First-principles data

* cubic Cu (Fm$\bar{3}$m, cubic), (100) cleavage through a layer of substitutional Ag on Cu sites, Ag areal density 3.92 nm⁻², i.e. 1 per 4 in-plane primitive cells, uncharged cell, interlayer spacing 1.79 Å at the cut: r²SCAN (remark: not checked against measurements) rigid ΔW$_{sep}$ per Ag atom (doped minus pure crystal) -0.52 eV, ideal cleavage strength (rigid separation) 21.4 GPa, relative change in cohesive strength (peak traction) vs. the pure crystal -8.9 %